Calculated properties

Compound & Case & Functional & Remark & Result \\
\hline
low-density a-InGaZnO$_4$ model with ρ = 5.24 g·cm⁻³ & Zn atom (bonded to 3 O; to 4 O without the defect; 1.71 Å from the defect) at an O vacancy (charge 0; the missing O was bonded to 1 In and 2 Zn; nearest metals In at 1.7 Å, Zn at 1.7 Å, Zn at 2.9 Å, Ga at 3.1 Å and Ga at 3.3 Å) & r2SCAN & not checked against measurements; a learned potential made the glass; with the core hole its sign may differ & initial-state Zn 1s binding energy relative to the average for zinc in the defect-free film 0.70 eV; initial-state chemical shift of the Zn 1s XPS binding energy from the same atom's defect-free value 0.65 eV \\
neutral Mg atom interacting with a neutral Pt atom in vacuum & lowest-lying state found, measured from the free-atom dissociation limit & scalar-relativistic LDA & not checked against measurements & E$_{int}$ at R = 0.6 Å 756.5 eV; E$_{int}$ at R = 0.7 Å 444.8 eV; E$_{int}$ at R = 0.8 Å 272.1 eV \\
CH2C adsorbed on Ni/Si-terminated NiSi(111) precovered with 13.0 Si per nm² & 1.16 nm² cell & RPBE//rev-vdW-DF2 & the same calculation in rev-vdW-DF2 missed its lab check on clean surfaces & ΔE$_f$ [CH$_4$(g)/H$_2$(g) reference] 2.88 eV; adsorption energy relative to that on the clean surface (positive = destabilized) 0.29 eV \\
clean tungsten (110) surface & reaction iPrOH → C3H7O* + H* (by C-H scission; iPrOH = isopropanol), cell footprint 1.13 nm², gas pressure set to 10 Pa & transition-state theory on optB88-vdW//r2SCAN+rVV10 & r2SCAN+rVV10 missed its lab check on sticking probabilities; a lower path may exist; with estimated vibrations & log10(k/s⁻¹) from the adsorbed state at 250 °C 6.5 \\
NH$_2$/NH-terminated amorphous Si$_3$N$_4$ (4.3 NH$_2$/nm², 4.3 NH/nm²) & reaction N-H* + HfCp2Me2 → N-Hf(C5H5)2Me* + CH4 (HfCp2Me2 = bis(cyclopentadienyl)dimethylhafnium) at a full inhibitor layer of acetic acid (bound by AcOH + NH2* → C2H3O2* + NH3; 4.3 per nm²), less one molecule per cell,, cell footprint 1.16 nm², gas pressure set to 10 Pa & transition-state theory on rev-vdW-DF2//r2SCAN+rVV10 & not checked against measurements; its edge-sharing tetrahedra may be unusually reactive; one patch of a glass that a learned potential made; the slab has a lower form; with estimated vibrations & Arrhenius activation energy referenced to the adsorbed state at 250 °C 1.62 eV; log10(k/s⁻¹) from the adsorbed state at 250 °C -5.0; log10 of the rate constant of the reverse reaction in s⁻¹ at 250 °C -9.2; lg of the reactive collision probability at the surface at 250 °C -16.1 \\
hydroxylated monoclinic HfO2(-111), with 2.3 terminal OH and 2.3 bridging OH per nm² & reaction O-Hf(C5H5)(NMe2)2* + O3 → O-Hf(NMe2)2(C5H5O3)* (oxidant's insertion; following O-H* + HfCp(NMe2)3 → O-Hf(C5H5)(NMe2)2* + HNMe2; the grafted Hf is bonded to two O of the surface), 1.31 nm² cell & rev-vdW-DF2//r2SCAN+rVV10 & not checked against measurements; a barrierless path may exist; one determinant describes ozone poorly & forward reaction barrier from the adsorbed state 0.25 eV; energy of the transition state above the separated reactants -0.02 eV; barrier for the reverse reaction 0.95 eV \\
gaseous Si(iBu)Cl2 & name: dichloro(isobutyl)silicon & ωB97M-V//ωB97X-D3(BJ) & not checked against measurements & vertical ionization energy 8.01 eV; adiabatic ionization energy (AIE) 6.80 eV; EA_v 1.35 eV; anion VDE 2.98 eV \\
hcp Ru (11-21)[1-100] symmetrical tilt grain boundary containing Cl & substitutional at Ru site, 2.39 solute atoms/nm² & r2SCAN & - & d$_{min}$(Cl-Ru) 2.30 Å; Bader partial charge on the Cl solute -0.50 e; change in grain boundary normal expansion with respect to the clean boundary 0.02 Å \\
Si(100)-(2×1), with one H on each dimer atom & Si atom (in F2Si; bonded to 2 F, and to 2 Si of the surface) of reacted SiF2 (inserted into a surface Si-Si bond), coverage 0.85 per nm² & r2SCAN ΔSCF on r2SCAN+rVV10 geometries & its lab check passed, but had no case like this; other products may be lower & Si 2p3/2 core-electron binding energy (CEBE) from the adsorbate-free substrate's vacuum level on a scale anchored to one measured line 106.29 eV; Si 2p3/2 relative binding energy (substrate line set to zero) 2.44 eV; initial-state term of ΔE$_B$(Si 2p3/2) relative to the substrate line 1.36 eV; final-state (screening) contribution to the Si 2p3/2 binding energy shift from the substrate line 1.08 eV \\
one Pd atom on free-standing monolayer 1H-WSe2 with one W vacancy & - & HSE06+rVV10 on r2SCAN+rVV10 geometries & not checked against measurements; leaving the opening costs more & permeation barrier through the sheet from the upper side, relative to the adsorption site where the atom lands 0.04 eV; out-of-plane diffusion barrier across the sheet from the bottom side, from the landing site 0.04 eV \\
an isolated pair of neutral Ba and Ir atoms & lowest electronic state found, positive if the Ir end is positive & scalar-relativistic r2SCAN & - & μ at 1.5 Å separation -4.98 D; μ at 1.6 Å separation -5.26 D; μ at 1.8 Å separation -5.83 D; μ at 2 Å separation -6.43 D; μ at 2.2 Å separation -7.10 D \\
amorphous In-Zn oxide (In:Zn = 1:1) & Zn atom (bonded to 4 O; 3.35 Å from the defect) at an O vacancy holding two H (charge 0; as two H on metals; the missing O was bonded to 4 In; nearest metals In at 2.1 Å, In at 2.1 Å, In at 2.3 Å, In at 2.5 Å and In at 3.5 Å) & HSE06 on r2SCAN geometries & such values missed their lab check; a learned potential made the glass; includes a lasting rearrangement of the glass & nuclear quadrupole coupling constant C_Q of ⁶⁷Zn 11.2 MHz \\
the gas-phase reaction SiH3(nBu) → SiH2 + butane & - & r2SCAN-D4//PBE0-D3(BJ) & the same calculation in ωB97M-V missed its lab check & single-step enthalpy barrier at 298 K 272.1 kJ/mol \\
IrI on Ir(111) & - & optB88-vdW//rev-vdW-DF2 & the same calculation in rev-vdW-DF2 missed its lab check & formation energy referenced to solid Ir and gas-phase HI and H$_2$ -0.46 eV \\
SiO$_2$ glass & reaction Si-O + H2 → Si-H + H-O of one molecule with one Si-O bond, single 1.62 Å bond picked for low TS energy, attacked Si 4-fold coordinated by O, leaving O 2-fold coordinated by Si, bond angle at that O 132° & r2SCAN+rVV10 & not checked against measurements; a learned potential made the glass & relative energy ΔE of the reactant complex (free gas + empty glass = 0) -0.11 eV \\
w-AlN & interstitial Al, q = 0, S = 1/2, approximate Cs symmetry & HSE06 & - & integrated spin density summed over all Al sites 0.65 electrons; integrated spin density summed over all N sites 0.35 electrons \\
amorphous In-Ga-Zn oxide (In:Ga:Zn = 1:1:4) & O atom (bonded to 4 Zn at 1.92 to 1.99 Å), defect-free, quenched sample 2 & r2SCAN with semicore states & such values missed their lab check; a learned potential made the glass & ¹⁷O quadrupolar coupling constant C_Q -0.55 MHz \\
amorphous Ta2O5 with 4.7 OH per nm² & reaction [C5H7O2]* + MoCl5 → Cl* + [C5H7O2]MoCl4* at a full inhibitor layer of acetylacetone (enol) (bound by Hacac + OH* → C5H7O2* + H2O; 3.1 per nm²), 1.27 nm² cell, gas at 10 Pa & transition-state theory on optB88-vdW//r2SCAN+rVV10 & not checked against measurements; a higher saddle may lie on the way; an unconfirmed saddle; one patch of a glass that a learned potential made; the slab has a lower form; with estimated vibrations & log10(k/s⁻¹) from the adsorbed state at 400 °C 1.9 \\
interstitial O in amorphous In-Ga-Zn oxide (In:Ga:Zn = 2:1:1) & at a site where it rests at charge 0 as a peroxide ion, with O bonded to Zn at 2.09 Å, Zn at 2.13 Å, In at 2.36 Å, and O bonded to Ga at 1.95 Å, Zn at 2.08 Å, In at 2.36 Å, Fermi level at the conduction band minimum, against ½O2 & HSE06 & a learned potential made the glass; not checked against measurements, and a related check on crystals missed; one site in one model; includes a lasting rearrangement of the glass & formation energy in charge state -2 -1.03 eV \\
six-coordinated surface site of GaF$_3$(01-12) & reaction Ga* + 3 F* + Sn(acac)2(g) → Ga vacancy + GaF2(acac)(g) + SnF(acac)(g) at a top Ga atom (originally bonded to 6 F), A = 2.01 nm² per surface cell & rev-vdW-DF2//r2SCAN+rVV10 & r2SCAN+rVV10 missed its lab check on which materials etch & ΔE$_{rxn}$ per atom removed (overall reaction) 2.45 eV \\
the transition state for diffusion of N into the Al-terminated θ-CuAl2(001) surface & the most weakly bound atom of an adsorbed layer of 5.5 N atoms/nm² (4 per cell), with the others left on the surface, between its most stable site up to 2.15 Å deep and that 2.15 to 4.3 Å deep & rev-vdW-DF2 & - & vertical position of N above the clean surface's outermost atoms -1.71 Å; minimum N–Al interatomic distance 1.84 Å; minimum separation between this N and the remaining N adatoms 3.00 Å; AIM atomic charge q_N -2.41 e \\
Pt(CO)$_3$⁺ + PH$_3$ + 2e⁻ channel in electron ionization of gas-phase Pt(CO)$_3$(PH$_3$) & - & r2SCAN-D4//ωB97X-D3(BJ) & not checked against measurements & minimum energy thermochemically required for the reaction at 0 K 9.46 eV \\
Cu2O(100) with 5.6 bridging OH per nm² (a model of copper's native oxide) & reaction O-H* + HfI4 → O-HfI3* + HI, 1.43 nm² cell & r2SCAN+rVV10 & this method missed its lab check on barriers & saddle-point energy relative to the isolated reactants -0.94 eV \\
wurtzite ZnO & P replacing O, charge -1, atom: P with 4 Zn at 2.21 Å, part of the defect & PBEsol ΔSCF on r2SCAN geometries & such values missed their lab check, which had only other elements & P 2p XPS chemical shift vs. P on the Zn site (q = +3) -8.14 eV \\